At the PBEsol level, a neutral Al vacancy (site 3 of 3) in PtNi5Al6 [P4/mmm] (48-atom cell) shows a density of states within about 0.4 eV of the Fermi energy of 0.447 states/eV per atom.